Calculated properties

Within r2SCAN+rVV10, a surface Rh atom (bonded to H and 9 Rh; level with the adsorbate-free surface's top heavy atom; one of 4 alike) beside reacted H2Se (split into Se (on Rh) and 2 × H (on Rh)) on clean Rh(111) surface (areal coverage of 1.01 per square nanometer) (remark: other products may be lower) is found to have a bond length Rh-H of 1.84 Å, a shortest bond length Rh-Rh of 2.63 Å and a longest bond length Rh-Rh of 2.74 Å.